harmonic transition-state theory on optB88-vdW//rev-vdW-DF2 gives CH₂C(O)CHC(C)O* → CH₂C(O)CHCO* + C* on Rh(100) (remark: the same calculation in rev-vdW-DF2 missed its lab check on barriers) a log10 k_fwd (s⁻¹) at 200 °C of 3.5, a log10 k_fwd (s⁻¹) at 300 °C of 5.3, a log10 k_fwd (s⁻¹) at 400 °C of 6.5 and a log10 of the reverse rate constant in s⁻¹ at 300 °C, per site at unit coverages of -2.6.
r2SCAN with half a core hole gives an O atom (neighbours In at 2.07 Å (which has 5 O), In at 2.08 Å (5 O), In at 2.17 Å (6 O); 2.62 Å from the defect) at an O vacancy (charge 0; the missing O was bonded to 3 In and 1 Zn; nearest metals In at 2.1 Å, In at 2.1 Å, Zn at 2.6 Å, In at 2.9 Å and Zn at 3.7 Å) in amorphous indium gallium zinc oxide with an atomic ratio of In:Ga:Zn = 10:1:1 (remark: such values missed their lab check; a learned potential made the glass) an O K-edge XANES onset shift (same atom, with defect minus without) of -0.61 eV and an O K-edge XAS centroid shift vs. the same atom in the defect-free structure of -0.11 eV.
RPBE-D3//r2SCAN+rVV10 predicts that BF3 adsorbed on fluorinated rutile SnO2(110), with 4.7 terminal F and 4.7 bridging F per nm² (coverage 0.78 per nm², intact) (remark: not checked against measurements; depends on the slab's thickness) has a binding energy to the surface (negative if bound) of -0.18 eV.
ωB97X-D3(BJ) gives the product complex of the gas-phase protolysis MoH2(EtCp)2 + N2H4 → MoH2(NH2NH)(EtCp) + EtCpH (singlet; EtCpH: 1-ethylcyclopentadiene) a H-C bond distance (bond that forms during the reaction) of 1.10 Å and a Mayer bond order for the hydrogen–carbon bond established in the course of the reaction of 0.91.
rev-vdW-DF2//r2SCAN+rVV10 predicts that the etch step (*N)2SiF2 + HCl(g) → (*N)SiClF2 + *NH (HCl breaking the Si-N back bond; once the site has reacted with 1 HF) on amorphous Si₃N₄ slab bearing 4.3 NH₂ and 4.3 NH per square nanometer of surface (Si site with initial bond lengths Si-F 1.59, 1.60 Å and Si-N 1.71, 1.73 Å, breaking the 1.71 Å bond, 1.16 nm² cell) (remark: not checked against measurements; a proton is already shared or passed in the adsorbed state; one patch of a glass that a learned potential made; one site of one small amorphous model; the surface is metastable, as it has a lower form) has an adsorption energy E_ads before reaction (negative = exothermic) of -0.95 eV.
PBEsol on HSE06 geometries predicts that a substitutional manganese impurity at the gallium site next to a substitutional silicon impurity at the gallium site in GaN (charge 0, spin 5/2, about Cs symmetry, nucleus: Ga with 4 N at 1.90 to 2.03 Å, 3.17 Å from the atom with the most spin, mean of 2 alike) has a nuclear quadrupole coupling constant (NQCC) of gallium-69 of 16.1 MHz and a net spin within the atom's Voronoi cell of 0.011 electrons.
r2SCAN ΔSCF on HSE06 geometries gives an O atom (bonded to 3 Al at 1.72 to 1.91 Å; 2.6 Å from the defect's centre; 5.3 Å into the amorphous Al2O3 from the interface) at an O vacancy (charge +2; 5.2 Å into the amorphous Al2O3 from the interface) in a stack of non-crystalline Al₂O₃ layer over a non-crystalline SiO₂ underlayer (remark: atoms' shifts narrowly missed their lab check; one small model of the interface; includes a wider rearrangement of the stack) an O 1s CLS vs. the same atom with the defect absent of 0.49 eV.
r2SCAN-D4/SMD//B3LYP-D4 predicts that the aqueous cleavage of the Si-O bond of Si(OH)3-OH by water (helped by acetic acid) (extra explicit waters: 3, etchant: 1 M, mechanism: associative, path: alternative to the lowest found) (remark: this method missed its lab check) has a Gibbs energy of activation at 25 °C taken as the largest increase from the reactants or any preceding minimum of 61.5 kJ mol⁻¹.
HSE06-D3(BJ)//r2SCAN+rVV10 gives the reaction TiCl3* → TiCl2* + Cl* (further dissociation; following TiCl4 → TiCl3* + Cl*; the grafted Ti is bonded to two O of the surface) on clean monoclinic ZrO₂(-111) (in-plane supercell area 1.33 nm²) (remark: not checked against measurements) a forward activation energy of 0.07 eV and a reverse reaction barrier of 0.22 eV.
PBEsol at r2SCAN's lattice gives a substitutional nitrogen impurity at the oxygen site next to a magnesium-site vacancy in MgO (q = +1, point group Cs) a nitrogen–oxygen bond distance in the defect center of 1.318 Å.
r2SCAN+rVV10 gives one Ne atom on free-standing monolayer 1H-WSe2 with one Se vacancy in the upper face (at the transition state for passing through) (remark: bonds of the sheet break open; new bonds form within the sheet) a z − z_mid (height above the sheet's mid-plane) of -1.19 Å, a lateral dist. to defect center of 1.42 Å, a partial charge on Ne (Bader) of -0.10 e, a shortest distance between the guest Ne and the W atoms of the sheet of 2.52 Å, a shortest distance between the guest Ne and the Se atoms of the sheet of 2.44 Å and an average in-plane outward relaxation of the nearest W atoms away from the guest of 1.64 Å.
hybrid DFT (HSE06) predicts that a substitutional strontium impurity at the hafnium site next to copper at an interstitial site in monoclinic HfO₂ (space group P2₁/c, #14) (lowest formation energy configuration for each q) (remark: the supercell may bias an open shell's anisotropy; not checked against measurements) has a dE_f/dε for biaxial strain in the (001) plane, tension positive, q = 0 of -382 meV/% and a slope of defect formation energy vs. axial tensile strain, uniaxial stress in the [100] direction, q = 0 of -194 meV/%.